Simulation summary

Q: What does transition-state theory on optB88-vdW//r2SCAN+rVV10 give for HfCl4 adsorbed on a full inhibitor layer of acetic acid (bound by AcOH + OH* → C2H3O2* + H2O; 6.7 per nm²), less one molecule per cell, on amorphous HfO2 with 6.7 OH per nm² (1.19 nm² cell) (remark: not checked against measurements; one patch of a glass that a learned potential made; with estimated vibrations)?
A: The activation energy of non-dissociative desorption at 250 °C (Arrhenius) is 1.64 eV, the 150 °C rate constant for desorption as the intact molecule, as log10(k/s⁻¹) is -1.3, the 250 °C rate constant for desorption as the intact molecule, as log10(k/s⁻¹) is 2.4 and the 350 °C rate constant for desorption as the intact molecule, as log10(k/s⁻¹) is 4.9.

Task: estimate the transition-state theory on rev-vdW-DF2//r2SCAN+rVV10 result for bis(ethylcyclopentadienyl)ruthenium adsorbed on a full inhibitor layer of aniline (bound by aniline + OH* → C6H6N* + H2O; 2.3 per nm²), less one molecule per cell, on hydroxylated m-ZrO2(-111), bridging OH coverage 4.5 nm⁻² (1.33 nm² cell) (remark: not checked against measurements; with estimated vibrations).
Answer: activation energy of non-dissociative desorption at 250 °C (Arrhenius) 0.93 eV, 150 °C rate constant for desorption as the intact molecule, as log10(k/s⁻¹) 7.2, 250 °C rate constant for desorption as the intact molecule, as log10(k/s⁻¹) 9.3 and 350 °C rate constant for desorption as the intact molecule, as log10(k/s⁻¹) 10.7